Calculated properties

With N12, we obtain for the (100) surface of HfZrSn (space group P4/nmm) (8.2 Å film) a surface energy per unit area of 1.96 J m-2.
With r²SCAN, we obtain for a Na(K)[0] center in tetragonal K₂NaTiOF₅ (space group No. 107) (30-atom cell, chemical potentials of the pure elements) a formation energy of 0.77 eV.
With LDA, we obtain for a neutral Se-on-Hg antisite in HgGa2Se3Te (space group P1) (35-atom cell, from the pure elements) (remark: doubtful: it includes the strain energy of another functional's geometry) a formation energy of 1.64 eV.
Calculations on a Bi(Te) center (site 3 of 6) in trigonal MgCd₂Te₃ (space group No. 156) (substitution level 1/18) with HSEsol yield a calculated widest DOS gap near the Fermi level E_F of 1.144 eV and a calculated electronic gap between occupied and empty levels of 0.000 eV.
Calculations on a P(Ga)[0] center (site 3 of 4) in monoclinic InGa₇P₇As (space group No. 8) (32-atom cell, chemical potentials of the pure elements) with PET-OMat-S (machine-learned potential) yield a formation energy of 2.45 eV.
Calculations on Co substituting for Ni in Ir2NiCu2Al3 (space group Cmm2) (1 in 4) with SevenNet-0 (machine-learned potential) yield a substitutional energy of 0.42 eV.
Calculations on triclinic CaMgP₂Te₃Se₃ (space group No. 1) with rev-vdW-DF2 yield a heat of formation of -0.57 eV per atom.
With r²SCAN, we obtain for a tetragonal ZrPt₈(100) slab (space group No. 139) (thickness t = 8.4 Å) a workfunction of 5.33 eV.
Calculations on a monoclinic Na₅GaGe₂(001) slab (space group No. 11) (thickness t = 8.1 Å) with WC yield a calculated band-gap energy of 0.32 eV.
When TaNO (P21/c) is measured, the band gap is 2.5 eV (approximate value). With PBE0, we obtain for β-TaNO a calculated widest DOS gap near the Fermi level E_F of 3.815 eV and a calculated electronic gap between occupied and empty levels of 3.815 eV.
With SOGGA, we obtain for a tetragonal BaAu₂BiSb(100) slab (space group No. 129) (thickness t = 9.9 Å) a workfunction of 3.68 eV.
With PBEsol, we obtain for a tetragonal RhCu₄Zn₅(110) slab (space group No. 123) (thickness t = 8.3 Å) a workfunction of 4.77 eV.
Calculations on the (001) surface of RbNaCdO2 (space group C2/c) (7.2 Å film) with LDA yield a conduction band minimum below the vacuum level of 2.77 eV.
With r²SCAN, we obtain for HfZr3N2 (space group Amm2) a V/N of 15.9 Å³ per atom.
With PBEsol, we obtain for a monoclinic Y₂Cu₂Ga(010) slab (space group No. 15) (thickness t = 10.8 Å) a workfunction of 3.41 eV.
Calculations on a Li(Rh) center in L12 TaRh₃ (substitution level 1/24) with r2SCAN+SOC yield a substitutional energy of 1.29 eV.
Calculations on Hf-site vanadium in hexagonal Hf₂S (space group No. 194) (substitution level 1/16) with r²SCAN yield a cell length a of 3.365 Å, a c lattice constant of 11.72 Å, a mean dopant–neighbour distance over the 3 closest atoms of 2.511 Å and a ΔV/V (per-atom volumes) of -1.148 %.
With HSE12s+SOC, we obtain for an orthorhombic MgNiIn(100) slab (space group No. 62) (thickness t = 17.0 Å) (remark: doubtful: it includes the strain energy of another functional's geometry) a surface energy per unit area of 1.08 J m-2.
With PBEsol, we obtain for monoclinic La₃Pt₂Si₄ (space group No. 12) a mean density of states in a window of roughly ±0.2 eV centred on E_F of 0.580 states/eV per atom, a shear modulus (VRH average) of 49.94 GPa, a Young's modulus (Voigt–Reuss–Hill average) of 129.1 GPa, a Poisson's ratio (Hill) of 0.293, an aggregate compressional wave velocity V_P of 4.654 km/s and a v_t (polycrystal) of 2.518 km/s.
With r²SCAN, we obtain for monoclinic GeSi₃C (space group No. 8) a cell length a of 6.214 Å, a unit cell dimension b of 3.588 Å and a c lattice constant of 15.10 Å.
Calculations on the (11-20) surface of CdHg3S2Te2 (space group R3m) (4.4 Å film) with HISS (remark: doubtful: it includes the strain energy of another functional's geometry) yield a surface energy per unit area of 0.11 J m-2.
Calculations on W substituting for Zr in ZrMn4In (space group F-43m) (1 in 4) with HSE12 yield a mean density of states in a window of roughly ±0.4 eV centred on E_F of 0.330 states/eV per atom, a spin polarization near E_F of 12.24 %, a M_tot per cell of 54.67 μB and a largest local spin magnetic moment μ_spin of 3.911 μB.
Calculations on a Va(Au)[0] center in orthorhombic LaAuS₂ (space group No. 51) (32-site supercell) with r2SCAN+D4 yield a calculated widest DOS gap near the Fermi level E_F of 0.652 eV and a calculated electronic gap between occupied and empty levels of 0.000 eV.
Calculations on the (110) surface of In2GeSTe2 (space group I4mm) (11.8 Å film) with r2SCAN+SOC (remark: doubtful: it includes the strain energy of another functional's geometry) yield a surface energy per unit area of 0.11 J m-2.
Calculations on a monoclinic GeO₂(001) slab (space group No. 12) (thickness t = 10.5 Å) with PBEsol yield a valence band maximum below the vacuum level of 8.33 eV.
With EAM (force field), we obtain for monoclinic Co₂PtNi₈ (space group No. 12) a V/N of 11.1 Å³ per atom.
With PBEsol, we obtain for monoclinic Ba₆PdN (space group No. 12) a mean density of states in a window of roughly ±0.4 eV centred on E_F of 1.062 states/eV per atom, a shear modulus (VRH average) of 7.78 GPa, a Young's modulus (Voigt–Reuss–Hill average) of 19.75 GPa and a Poisson's ratio (Hill) of 0.270.
Calculations on the (11-20) surface of δ-Pd2Al3 (space group P-3m1) (8.4 Å film) with optB88-vdW (remark: doubtful: it includes the strain energy of another functional's geometry) yield a surface energy per unit area of 1.43 J m-2.
Calculations on Sn substituting for Sb (next to 1 Al, 2 Ga and 1 In) in InGa4AlSb6 (space group P2) (1 in 24) with r²SCAN (remark: doubtful) yield a substitutional energy of 0.86 eV.
Calculations on a rhombohedral La₂CuAl₆Si₄(10-11) slab (space group No. 166) (thickness t = 3.6 Å) with r²SCAN yield a nearest-neighbor distance averaged over all atoms of 2.518 Å, a film thickness (nucleus to nucleus) of 4.817 Å and a shortest nearest-neighbor distance of 2.391 Å.
Calculations on triclinic Li₄Ga₄S₄Te₃Se (space group No. 1) with B3LYP+SOC yield a calculated band-gap energy of 3.21 eV.
With r²SCAN, we obtain for a Te(Se)[0] center in tetragonal Cd₄MnSe₄Te (space group No. 82) (30-site supercell) a calculated widest DOS gap near the Fermi level E_F of 0.940 eV and a calculated electronic gap between occupied and empty levels of 0.940 eV.